Computed values

Q: What does transition-state theory on rev-vdW-DF2//r2SCAN+rVV10 give for the reaction SiH4(g) → SiH3* + H* (dissociative adsorption) at the two atoms of one dimer (bare Si and bare Si) on Cl-terminated Si(001)-(2×1) except at the reaction site (2.36 nm² cell) (remark: r2SCAN+rVV10 missed its lab check on barriers)?
A: The log10 of the surface reaction rate constant in s⁻¹, starting from the adsorbed state, at 800 °C is 10.9 and the log10 of the surface reaction rate constant in s⁻¹, starting from the adsorbed state, at 1000 °C is 11.2.